Simulation summary

crystal & space group & measured & method & result \\
\hline
CaBeAsH & P3m1 & - & derived from diffusion Monte Carlo on cohesion (with LDA's fixed nodes, against r2SCAN+rVV10) & decrease in E_coh on going to DMC 0.31 eV/atom \\
Cs₃BiCl₆ & I4/m, tetragonal & Cs3BiCl6 (C2/c): density 3.64 g/cm³ (298 K) & r2SCAN+rVV10 & density 3.55 g/cc; E_hull (compound itself excluded from the hull) 47 meV per atom; crystal binding energy relative to isolated atoms 3.20 eV/atom \\